Simulation summary

The (110) surface of Ta₃Ti (Fm-3m, no. 225) (7.0 Å slab) was studied in r²SCAN (remark: doubtful), where its near-Fermi-level density of states (DOS, window half-width ≈ 0.2 eV) equals 1.499 states/eV per atom.
A sheet of CoPI (Pca21) (1 layer) was studied in rev-vdW-DF2, where its near-Fermi-level density of states (DOS, window half-width ≈ 0.2 eV) equals 0.593 states/eV per atom.
The (001) surface of NbIrSi (Pnma, no. 62) (14.5 Å slab) was studied in LDA, where its near-Fermi-level density of states (DOS, window half-width ≈ 0.2 eV) equals 0.650 states/eV per atom.
Within rSCAN, NaCl-type lanthanum monosulfide is found to have a near-Fermi-level density of states (DOS, window half-width ≈ 0.2 eV) of 0.517 states/eV per atom and a mean magnitude of the group velocity on the Fermi surface of 7.656 10⁵ m/s.
Within r²SCAN, R8 Sn (R-3) is found to have a near-Fermi-level density of states (DOS, window half-width ≈ 0.2 eV) of 0.149 states/eV per atom.
anti-NiAs-type niobium nitride was studied in BLYP, where its near-Fermi-level density of states (DOS, window half-width ≈ 0.2 eV) equals 0.208 states/eV per atom and its mean magnitude of the group velocity on the Fermi surface equals 4.477 10⁵ m/s.
The (110) surface of PtNiGeSi (Pmm2, no. 25) (4.7 Å slab) was studied in PBEsol, where its near-Fermi-level density of states (DOS, window half-width ≈ 0.2 eV) equals 0.294 states/eV per atom.
Within r²SCAN, a film, in (0001) orientation, of ScCd₃ (with a thickness of about 10 Å) (remark: doubtful) is found to have a near-Fermi-level density of states (DOS, window half-width ≈ 0.2 eV) of 0.571 states/eV per atom.